Relaxed structures from a DFT study of CH3CH2O adsorbed on Ru(0001) precovered with 2.5 acac per nm²

They can include metastable forms and reference structures, such as a clean host or a free molecule. Learned potentials proposed many of the starting structures, and made any amorphous part.

A slab (C22H33O9Ru100), relaxed in rev-vdW-DF2 with the first 50 atoms held:
164
Lattice="13.5531 0 0 -6.7765 11.7373 0 0 0 25" pbc="T T F"
Ru 0 1.565 6
Ru 2.711 1.565 6
Ru 5.421 1.565 6
Ru 8.132 1.565 6
Ru 10.842 1.565 6
Ru -1.355 3.912 6
Ru 1.355 3.912 6
Ru 4.066 3.912 6
Ru 6.777 3.912 6
Ru 9.487 3.912 6
Ru -2.711 6.26 6
Ru 0 6.26 6
Ru 2.711 6.26 6
Ru 5.421 6.26 6
Ru 8.132 6.26 6
Ru -4.066 8.607 6
Ru -1.355 8.607 6
Ru 1.355 8.607 6
Ru 4.066 8.607 6
Ru 6.776 8.607 6
Ru -5.421 10.955 6
Ru -2.711 10.955 6
Ru 0 10.955 6
Ru 2.711 10.955 6
Ru 5.421 10.955 6
Ru 1.355 0.782 8.138
Ru 4.066 0.782 8.138
Ru 6.777 0.782 8.138
Ru 9.487 0.782 8.138
Ru 12.198 0.782 8.138
Ru 0 3.13 8.138
Ru 2.711 3.13 8.138
Ru 5.421 3.13 8.138
Ru 8.132 3.13 8.138
Ru 10.843 3.13 8.138
Ru -1.355 5.477 8.138
Ru 1.355 5.477 8.138
Ru 4.066 5.477 8.138
Ru 6.777 5.477 8.138
Ru 9.487 5.477 8.138
Ru -2.711 7.825 8.138
Ru 0 7.825 8.138
Ru 2.711 7.825 8.138
Ru 5.421 7.825 8.138
Ru 8.132 7.825 8.138
Ru -4.066 10.172 8.138
Ru -1.355 10.172 8.138
Ru 1.355 10.172 8.138
Ru 4.066 10.172 8.138
Ru 6.777 10.172 8.138
Ru 8.123 1.541 10.248
Ru -5.444 10.961 10.247
Ru -0.017 1.578 10.274
Ru 2.708 1.579 10.254
Ru 5.426 1.57 10.299
Ru 10.832 1.554 10.258
Ru -1.351 3.925 10.277
Ru 1.356 3.909 10.267
Ru 4.073 3.91 10.3
Ru 6.763 3.921 10.255
Ru 9.499 3.915 10.252
Ru -2.712 6.259 10.28
Ru -0.002 6.261 10.292
Ru 2.702 6.252 10.295
Ru 5.412 6.262 10.283
Ru 8.131 6.273 10.264
Ru -4.061 8.599 10.284
Ru -1.342 8.607 10.255
Ru 1.359 8.598 10.286
Ru 4.06 8.607 10.275
Ru 6.781 8.606 10.277
Ru -2.703 10.945 10.267
Ru 2.712 10.943 10.278
Ru -0.009 10.951 10.294
Ru 5.412 10.958 10.265
Ru 1.375 0.75 12.302
Ru 4.04 0.786 12.307
Ru 9.524 0.814 12.309
Ru 12.192 0.799 12.315
Ru -0.053 3.129 12.332
Ru 8.163 3.118 12.28
Ru 10.856 3.117 12.314
Ru -1.403 5.453 12.323
Ru 6.838 5.508 12.326
Ru 5.467 7.83 12.328
Ru -1.387 10.148 12.337
Ru -4.135 10.239 12.297
Ru 1.351 10.182 12.348
Ru 6.754 10.203 12.292
Ru 6.773 0.789 12.37
Ru 2.69 3.125 12.355
Ru 5.458 3.121 12.427
Ru 9.457 5.436 12.363
Ru 4.09 5.468 12.354
Ru -2.721 7.826 12.416
Ru -0.024 7.808 12.373
Ru 2.724 7.843 12.351
Ru 8.176 7.875 12.392
Ru 1.327 5.466 12.454
Ru 4.104 10.207 12.461
O -4.413 11.696 14.004
O 8.014 5.12 14.059
C 7.851 3.733 14.288
C -2.446 8.966 14.253
O 6.681 1.011 14.416
O 2.3 3.287 14.354
C 1.337 4.219 14.428
H 5.769 7.555 14.363
C -3.442 7.759 14.418
O 8.803 8.037 14.387
O 3.031 8.145 14.356
C 4.059 9.008 14.386
O 1.433 10.433 14.447
C 6.409 3.407 14.474
O 4.084 5.531 14.472
O -0.24 8.06 14.48
H -0.365 2.835 14.617
C 1.695 5.631 14.582
H -2.994 9.869 14.558
C 3.804 10.435 14.627
C 5.933 2.082 14.665
H 5.801 4.199 14.931
C 5.359 8.445 14.929
C -1.149 8.846 14.901
H 6.154 9.197 15.002
H -6.221 11.603 15.02
H 9.848 3.46 15.081
C 0.071 3.734 15.11
C 3.045 5.808 15.117
H 0.938 6.244 15.082
C 2.467 10.763 15.079
H 4.611 10.967 15.139
C 1.624 0.068 15.237
H 4.182 0.947 15.194
H -0.702 4.511 15.169
C 8.805 3.215 15.342
H 8.711 2.125 15.415
H 9.861 5.851 15.362
H -2.007 6.474 15.436
C 4.737 1.83 15.54
C -3.07 6.746 15.481
H 1.705 1.12 15.562
H 4.056 2.688 15.573
H 5.169 8.011 15.928
H -0.797 10.677 15.919
H -4.775 9.808 15.996
H 0.351 3.408 16.132
C -0.9 9.607 16.169
H 8.568 3.664 16.327
C -4.657 10.855 16.312
C 2.302 11.394 16.434
H 8.086 0.113 16.527
H -3.289 7.18 16.476
H 9.862 0.406 16.613
H 5.111 1.62 16.561
C 3.166 6.087 16.589
H 0.031 9.266 16.637
H -3.602 11.045 16.562
H 2.605 7 16.838
H 4.217 6.189 16.884
H -1.747 9.494 16.865
H 2.711 5.254 17.152
H 2.419 10.612 17.206
H -5.251 11.01 17.227

A slab (C22H33O9Ru100), relaxed in rev-vdW-DF2 with the first 50 atoms held:
164
Lattice="13.5531 0 0 -6.7765 11.7373 0 0 0 25" pbc="T T F"
Ru 0 1.565 6
Ru 2.711 1.565 6
Ru 5.421 1.565 6
Ru 8.132 1.565 6
Ru 10.842 1.565 6
Ru -1.355 3.912 6
Ru 1.355 3.912 6
Ru 4.066 3.912 6
Ru 6.777 3.912 6
Ru 9.487 3.912 6
Ru -2.711 6.26 6
Ru 0 6.26 6
Ru 2.711 6.26 6
Ru 5.421 6.26 6
Ru 8.132 6.26 6
Ru -4.066 8.607 6
Ru -1.355 8.607 6
Ru 1.355 8.607 6
Ru 4.066 8.607 6
Ru 6.776 8.607 6
Ru -5.421 10.955 6
Ru -2.711 10.955 6
Ru 0 10.955 6
Ru 2.711 10.955 6
Ru 5.421 10.955 6
Ru 1.355 0.782 8.138
Ru 4.066 0.782 8.138
Ru 6.777 0.782 8.138
Ru 9.487 0.782 8.138
Ru 12.198 0.782 8.138
Ru 0 3.13 8.138
Ru 2.711 3.13 8.138
Ru 5.421 3.13 8.138
Ru 8.132 3.13 8.138
Ru 10.843 3.13 8.138
Ru -1.355 5.477 8.138
Ru 1.355 5.477 8.138
Ru 4.066 5.477 8.138
Ru 6.777 5.477 8.138
Ru 9.487 5.477 8.138
Ru -2.711 7.825 8.138
Ru 0 7.825 8.138
Ru 2.711 7.825 8.138
Ru 5.421 7.825 8.138
Ru 8.132 7.825 8.138
Ru -4.066 10.172 8.138
Ru -1.355 10.172 8.138
Ru 1.355 10.172 8.138
Ru 4.066 10.172 8.138
Ru 6.777 10.172 8.138
Ru 9.506 3.928 10.238
Ru -0.014 1.578 10.276
Ru 2.707 1.576 10.257
Ru 5.427 1.564 10.293
Ru 8.129 1.551 10.253
Ru 10.834 1.558 10.258
Ru -1.359 3.927 10.28
Ru 1.357 3.907 10.269
Ru 4.072 3.909 10.294
Ru 6.768 3.919 10.255
Ru -2.718 6.264 10.29
Ru -0.005 6.26 10.292
Ru 2.701 6.251 10.292
Ru 5.412 6.261 10.277
Ru 8.136 6.258 10.267
Ru -4.053 8.594 10.291
Ru -1.354 8.606 10.255
Ru 1.36 8.603 10.277
Ru 4.059 8.606 10.27
Ru 6.769 8.618 10.263
Ru -2.701 10.943 10.266
Ru 2.717 10.947 10.275
Ru -5.44 10.958 10.252
Ru 0.002 10.955 10.263
Ru 5.412 10.962 10.264
Ru 1.374 0.744 12.307
Ru 4.044 0.782 12.306
Ru 9.527 0.815 12.311
Ru 12.189 0.804 12.315
Ru -0.057 3.133 12.338
Ru 2.698 3.119 12.35
Ru 8.168 3.123 12.282
Ru 10.849 3.125 12.319
Ru -1.393 5.456 12.335
Ru 4.091 5.466 12.348
Ru 6.817 5.482 12.317
Ru 2.721 7.84 12.343
Ru 5.461 7.83 12.319
Ru 8.129 7.868 12.33
Ru -1.387 10.138 12.33
Ru -4.124 10.233 12.314
Ru 1.348 10.184 12.34
Ru 6.752 10.199 12.292
Ru 6.779 0.78 12.358
Ru 5.454 3.111 12.407
Ru 1.336 5.46 12.44
Ru -0.012 7.805 12.363
Ru 9.458 5.497 12.507
Ru -2.73 7.857 12.518
Ru 4.1 10.207 12.458
O -4.415 11.657 13.994
O 7.909 5.042 14.079
C -3.802 7.053 14.14
C -2.081 9.186 14.077
C 7.764 3.658 14.293
H 5.767 7.547 14.35
O 8.605 7.649 14.344
O 3.026 8.134 14.347
O 6.687 0.946 14.412
O 2.356 3.249 14.362
C 1.381 4.16 14.437
O -0.071 7.976 14.437
C 4.053 8.998 14.376
O 1.423 10.415 14.443
H -0.33 2.769 14.536
C 6.324 3.316 14.478
O 4.097 5.533 14.467
C 1.706 5.576 14.577
C 3.794 10.425 14.621
C 5.912 1.974 14.695
H -2.841 9.72 14.66
C 5.356 8.437 14.915
C -0.977 8.778 14.87
H 5.71 4.09 14.957
H 6.148 9.193 14.986
H -6.219 11.549 15.013
H 9.761 3.41 15.097
C 0.108 3.646 15.075
C 3.052 5.788 15.111
H 0.935 6.18 15.066
C 2.455 10.735 15.082
H 4.599 10.956 15.138
H 4.243 0.74 15.248
H -0.663 4.42 15.174
H -2.129 6.189 15.222
C -5.141 11.685 15.236
C 8.722 3.141 15.347
H 8.647 2.049 15.402
C -3.162 6.518 15.401
C 4.734 1.667 15.575
H 4.003 2.484 15.593
H 1.763 0.963 15.654
H 9.795 5.673 15.779
H -4.804 9.613 15.788
H 5.171 8.004 15.915
H 0.378 3.254 16.076
H -3.171 7.306 16.173
C -4.677 10.621 16.213
H 8.467 3.569 16.338
C -0.817 9.279 16.28
H -0.717 10.376 16.252
H -3.624 10.763 16.495
C 2.284 11.329 16.453
H 8.058 0.021 16.562
H 9.828 0.356 16.644
H 5.124 1.502 16.598
C 3.165 6.084 16.58
H 0.08 8.847 16.742
H 2.588 6.989 16.818
H 4.214 6.208 16.876
H -1.705 9.036 16.884
H -5.284 10.688 17.131
H 2.725 5.249 17.151
H 2.424 10.532 17.204

A slab (C22H33O9Ru100), relaxed in rev-vdW-DF2 with the first 50 atoms held:
164
Lattice="13.5531 0 0 -6.7765 11.7373 0 0 0 25" pbc="T T F"
Ru 0 1.565 6
Ru 2.711 1.565 6
Ru 5.421 1.565 6
Ru 8.132 1.565 6
Ru 10.842 1.565 6
Ru -1.355 3.912 6
Ru 1.355 3.912 6
Ru 4.066 3.912 6
Ru 6.777 3.912 6
Ru 9.487 3.912 6
Ru -2.711 6.26 6
Ru 0 6.26 6
Ru 2.711 6.26 6
Ru 5.421 6.26 6
Ru 8.132 6.26 6
Ru -4.066 8.607 6
Ru -1.355 8.607 6
Ru 1.355 8.607 6
Ru 4.066 8.607 6
Ru 6.776 8.607 6
Ru -5.421 10.955 6
Ru -2.711 10.955 6
Ru 0 10.955 6
Ru 2.711 10.955 6
Ru 5.421 10.955 6
Ru 1.355 0.782 8.138
Ru 4.066 0.782 8.138
Ru 6.777 0.782 8.138
Ru 9.487 0.782 8.138
Ru 12.198 0.782 8.138
Ru 0 3.13 8.138
Ru 2.711 3.13 8.138
Ru 5.421 3.13 8.138
Ru 8.132 3.13 8.138
Ru 10.843 3.13 8.138
Ru -1.355 5.477 8.138
Ru 1.355 5.477 8.138
Ru 4.066 5.477 8.138
Ru 6.777 5.477 8.138
Ru 9.487 5.477 8.138
Ru -2.711 7.825 8.138
Ru 0 7.825 8.138
Ru 2.711 7.825 8.138
Ru 5.421 7.825 8.138
Ru 8.132 7.825 8.138
Ru -4.066 10.172 8.138
Ru -1.355 10.172 8.138
Ru 1.355 10.172 8.138
Ru 4.066 10.172 8.138
Ru 6.777 10.172 8.138
Ru -4.054 8.611 10.231
Ru 4.051 8.599 10.248
Ru 0.001 1.576 10.312
Ru 2.702 1.563 10.283
Ru 5.42 1.556 10.257
Ru 8.117 1.561 10.288
Ru 10.846 1.571 10.265
Ru -1.353 3.904 10.284
Ru 1.349 3.913 10.274
Ru 4.065 3.907 10.28
Ru 6.781 3.91 10.275
Ru 9.487 3.913 10.283
Ru 2.71 6.247 10.308
Ru 8.133 6.243 10.281
Ru -2.721 6.273 10.29
Ru -0.005 6.262 10.279
Ru 5.423 6.265 10.274
Ru -1.358 8.605 10.255
Ru 1.366 8.61 10.27
Ru 6.761 8.617 10.265
Ru -5.419 10.95 10.283
Ru 0.02 10.95 10.296
Ru -2.708 10.956 10.265
Ru 2.704 10.953 10.258
Ru 5.437 10.967 10.272
Ru 4.08 0.766 12.323
Ru 6.752 0.767 12.34
Ru 9.529 0.8 12.319
Ru 2.682 3.136 12.343
Ru 5.415 3.09 12.324
Ru 10.855 3.163 12.318
Ru -1.351 5.488 12.316
Ru 1.315 5.506 12.34
Ru 4.119 5.48 12.337
Ru 6.746 5.474 12.32
Ru -0.04 7.832 12.31
Ru 5.402 7.849 12.305
Ru 8.081 7.824 12.328
Ru -1.356 10.134 12.31
Ru -4.009 10.176 12.318
Ru 4.09 10.171 12.318
Ru 1.364 0.756 12.359
Ru 12.116 0.793 12.373
Ru 8.143 3.152 12.353
Ru 9.5 5.511 12.383
Ru -2.698 7.811 12.425
Ru 2.708 7.827 12.37
Ru 6.811 10.134 12.369
Ru 1.368 10.159 12.434
Ru -0.031 3.15 12.495
O 5.36 1.462 13.876
O 5.518 4.803 14.049
O 10.639 0.476 14.1
C -4.316 8.411 14.123
H -3.868 9.424 14.343
O 7.219 9.69 14.316
C 3.691 10.823 14.337
O 2.369 3.284 14.36
O 8.027 3.263 14.39
C 1.088 3.687 14.417
O 9.639 6.014 14.368
O 2.618 8.084 14.41
C 7.776 8.469 14.402
O 1.238 0.683 14.472
H 1.475 5.871 14.479
C -3.414 7.269 14.469
C 2.244 10.476 14.463
C 0.003 2.716 14.636
C 1.805 9.127 14.595
H -0.007 7.988 14.878
H 1.615 11.237 14.949
C 0.903 5.066 15.015
C 0.456 1.421 15.121
H -0.153 5.353 15.078
H -0.861 3.122 15.174
H 3.455 0.082 15.302
C 5.201 1.361 15.303
H 6.105 7.477 15.312
H -1.764 10.945 15.285
C 5.597 4.782 15.36
C 0.557 8.8 15.368
H 5.584 10.563 15.37
H 7.666 6.609 15.485
C 7.188 7.593 15.47
H -0.101 9.671 15.475
C 4.522 10.341 15.502
H 4.624 2.242 15.63
C 7.868 3.674 15.578
H 4.072 6.271 15.619
H 4.411 9.253 15.615
C 4.484 0.084 15.692
H 6.209 1.417 15.749
H -1.72 6.735 15.708
C -2.548 7.457 15.692
H -2.142 8.475 15.75
H 3.56 4.601 15.88
H 1.348 5.073 16.03
C 6.699 4.312 16.069
C 4.386 5.31 16.062
H 9.831 4.125 16.223
H 9.413 2.402 16.351
H 0.853 8.438 16.371
H 4.151 10.826 16.428
C 0.092 1.02 16.52
C 9.029 3.422 16.508
H 7.331 8.084 16.452
H 12.554 1.071 16.648
H -3.171 7.28 16.59
H 0.447 0.005 16.733
H -2.329 11.732 16.791
H 6.66 4.463 17.149
H 4.547 5.424 17.141
H 0.54 1.733 17.232
H 8.773 3.577 17.564

A slab (C22H33O9Ru100), relaxed in rev-vdW-DF2 with the first 50 atoms held:
164
Lattice="13.5531 0 0 -6.7765 11.7373 0 0 0 25" pbc="T T F"
Ru 0 1.565 6
Ru 2.711 1.565 6
Ru 5.421 1.565 6
Ru 8.132 1.565 6
Ru 10.842 1.565 6
Ru -1.355 3.912 6
Ru 1.355 3.912 6
Ru 4.066 3.912 6
Ru 6.777 3.912 6
Ru 9.487 3.912 6
Ru -2.711 6.26 6
Ru 0 6.26 6
Ru 2.711 6.26 6
Ru 5.421 6.26 6
Ru 8.132 6.26 6
Ru -4.066 8.607 6
Ru -1.355 8.607 6
Ru 1.355 8.607 6
Ru 4.066 8.607 6
Ru 6.776 8.607 6
Ru -5.421 10.955 6
Ru -2.711 10.955 6
Ru 0 10.955 6
Ru 2.711 10.955 6
Ru 5.421 10.955 6
Ru 1.355 0.782 8.138
Ru 4.066 0.782 8.138
Ru 6.777 0.782 8.138
Ru 9.487 0.782 8.138
Ru 12.198 0.782 8.138
Ru 0 3.13 8.138
Ru 2.711 3.13 8.138
Ru 5.421 3.13 8.138
Ru 8.132 3.13 8.138
Ru 10.843 3.13 8.138
Ru -1.355 5.477 8.138
Ru 1.355 5.477 8.138
Ru 4.066 5.477 8.138
Ru 6.777 5.477 8.138
Ru 9.487 5.477 8.138
Ru -2.711 7.825 8.138
Ru 0 7.825 8.138
Ru 2.711 7.825 8.138
Ru 5.421 7.825 8.138
Ru 8.132 7.825 8.138
Ru -4.066 10.172 8.138
Ru -1.355 10.172 8.138
Ru 1.355 10.172 8.138
Ru 4.066 10.172 8.138
Ru 6.777 10.172 8.138
Ru 4.051 8.595 10.243
Ru -0.001 1.577 10.307
Ru 2.704 1.558 10.283
Ru 5.419 1.558 10.253
Ru 8.117 1.554 10.29
Ru 10.845 1.569 10.264
Ru -1.354 3.91 10.278
Ru 1.348 3.917 10.283
Ru 4.069 3.911 10.279
Ru 6.78 3.905 10.273
Ru 9.487 3.904 10.283
Ru 8.145 6.244 10.254
Ru -2.713 6.264 10.279
Ru -0.005 6.265 10.281
Ru 2.714 6.25 10.309
Ru 5.426 6.266 10.269
Ru -4.053 8.612 10.254
Ru -1.365 8.603 10.287
Ru 1.363 8.61 10.274
Ru 6.754 8.614 10.252
Ru -2.705 10.949 10.272
Ru 0.015 10.943 10.301
Ru -5.418 10.952 10.271
Ru 2.704 10.954 10.255
Ru 5.442 10.961 10.275
Ru 4.081 0.775 12.319
Ru 6.743 0.762 12.339
Ru 9.536 0.799 12.323
Ru 2.706 3.136 12.333
Ru 5.418 3.086 12.321
Ru 8.137 3.136 12.347
Ru 10.856 3.158 12.316
Ru -1.356 5.493 12.315
Ru 4.136 5.493 12.336
Ru 6.754 5.492 12.313
Ru -0.042 7.834 12.319
Ru 8.108 7.823 12.275
Ru 5.418 7.859 12.309
Ru -1.372 10.139 12.321
Ru -4.092 10.188 12.335
Ru 4.102 10.173 12.308
Ru 1.347 0.787 12.361
Ru 12.12 0.792 12.37
Ru -0.03 3.151 12.435
Ru 1.322 5.516 12.363
Ru 9.491 5.483 12.357
Ru 2.72 7.839 12.368
Ru 6.843 10.137 12.371
Ru 1.374 10.166 12.445
Ru -2.705 7.811 12.475
O 5.361 1.468 13.879
O 10.715 0.486 14.099
O 5.556 4.824 14.053
O -5.271 9.802 14.069
H 1.776 5.981 14.221
C 8.43 8.414 14.29
C 3.758 10.829 14.312
O 8.002 3.158 14.385
O 2.539 3.271 14.384
C 1.319 3.779 14.425
O 9.494 5.677 14.41
O 2.605 8.116 14.411
O 1.148 0.769 14.475
C -3.686 8.057 14.503
C 2.309 10.513 14.476
C 0.141 2.929 14.618
C 1.817 9.183 14.593
C -3.303 6.705 14.737
C 1.226 5.213 14.87
H -0.032 8.111 14.873
H 1.7 11.3 14.946
H 6.427 8.099 15.046
H -3.091 8.813 15.037
C 0.419 1.583 15.095
H -0.683 3.424 15.143
H 0.206 5.552 15.054
H 5.721 10.488 15.171
H 3.408 0.151 15.279
C 5.19 1.386 15.307
C 5.736 4.935 15.349
C 7.47 7.913 15.346
H -1.838 10.975 15.323
H -1.722 5.438 15.448
C 0.561 8.897 15.375
C 4.663 10.287 15.395
H 4.29 6.518 15.486
H 7.607 6.836 15.501
H 4.518 9.202 15.486
H -0.07 9.788 15.487
H 4.643 2.292 15.62
C 7.891 3.609 15.563
C 4.426 0.138 15.698
C -2.227 6.372 15.735
H 6.197 1.409 15.758
H 1.825 5.329 15.791
H -1.501 7.18 15.872
C 6.822 4.41 16.042
H 9.933 3.61 16.138
C 4.648 5.661 16.079
H 3.798 4.969 16.198
H 7.654 8.443 16.303
C -0.135 1.183 16.43
H 12.317 1.203 16.37
H 0.847 8.52 16.375
H 4.405 10.753 16.367
H 9.094 2.091 16.486
C 8.987 3.187 16.513
H 0.2 0.176 16.702
H -2.727 6.188 16.704
H 4.356 0.069 16.797
H 6.846 4.636 17.109
H 4.972 5.996 17.073
H 0.167 1.911 17.2
H 8.816 3.521 17.544
